WMo$_{14}$Al in P4/mmm, No. 123, neutral $\mathrm{O_{i}}$, 32-atom cell by r²SCAN => DOS within ~0.4 eV of E$_F$ 0.535 states/eV per atom
A15 Mo$_3$Ge, $\mathrm{W_{Mo}}$, 4.17% W by r²SCAN => DOS within ~0.4 eV of E$_F$ 0.481 states/eV per atom